Computed values

| crystal | symmetry | theory | remark | result | lab value |
|---|---|---|---|---|---|
| TlAs4O6F | P1 | rev-vdW-DF2 | - | volumetric mass density 4.73 g/cc | - |
| hexagonal LiLaI2 | P6_3/mmc | r²SCAN+rVV10 | - | formation energy from the elements -1.26 eV per atom | - |
| monoclinic CsMn3Te4 | P2 | DFT (PBE) | - | cell volume per atom 37.8 Å3/atom | - |
| monoclinic La(OH)3·5H2O | Cm | r²SCAN+rVV10 | - | cell volume per atom 9.5 Å3/atom | - |
| B1 AlN | - | DFT (r2SCAN) | - | volumetric mass density 4.14 g/cc; energy relative to competing phases 168 meV atom⁻¹; atomization energy per atom 5.65 eV per atom | AlN (P63mc): density = 3.3 g/cm³ (ceramic, AlN > 97%), cohesive energy = 267.8 kcal/mol |
| monoclinic KLiSi2 | C2/c | hybrid DFT (HSE06) | - | computed direct band gap 1.34 eV | - |
| Ti7Ta2C6 | R-3 | DFT (r2SCAN) | - | volumetric mass density 6.94 g/cc; atomization energy per atom 7.12 eV per atom; total DOS at the Fermi energy 0.686 per eV per atom | - |
| YSb | R-3m | r²SCAN+rVV10 | - | formation energy from the elements -1.35 eV per atom | YSb (NaCl type, Fm-3m): formation enthalpy = -50 kcal/mol, or -1.08 eV/atom |
| tetragonal BaY2H6 | I4/mmm | DFT (r2SCAN) | - | cell volume per atom 13.9 Å3/atom | - |
| orthorhombic Cs4TlMnS4 | I222 | DFT (PBE) | - | computed energy band gap 0.12 eV | - |
| LaNi3In6 | Pmmn | DFT (r2SCAN) | - | volumetric mass density 8.28 g/cc; energy relative to competing phases 13 meV atom⁻¹; atomization energy per atom 3.60 eV per atom; total DOS at the Fermi energy 0.42 per eV per atom | - |
| monoclinic MoO2 | P2_1/c | DFT (PBEsol) | - | formation energy from the elements -2.02 eV per atom | formation enthalpy = -588.9 kJ/mol (298 K) |
| monoclinic Sm30O44(O2) | C2/m | DFT (r2SCAN) | 4f moments left out | magnetic moment per atom 0.00 μ_B/atom | - |
| cubic ScNbTc4 | F-43m | DFT (r2SCAN) | - | modulus of rigidity 38 GPa; elastic modulus (E) 108 GPa | - |
| CoNiSi | Pnma | DFT (r2SCAN) | - | magnetic moment per atom 0.21 μ_B/atom | - |
| tetragonal CsGaCl4 | I-4 | optB86b-vdW | - | volumetric mass density 3.21 g/cc; energy relative to competing phases -69 meV atom⁻¹ | - |